Computed values

copper indium fluoride (CuInF4) (space group R-3m)
functional: vdW-DF-cx
highest spin moment of any atom: 0.141 μB

InGaSb2 (space group P3m1)
functional: PET-OMat-S+D3(BJ) (machine-learned potential)
C44: 16.69 GPa
Poisson's ratio (Voigt–Reuss–Hill average): 0.304
Vickers hardness HV from an empirical formula: 2.991 GPa
vL (polycrystal): 3.558 km/s
isotropic aggregate VS: 1.887 km/s
elastic Debye temperature θD: 197.9 K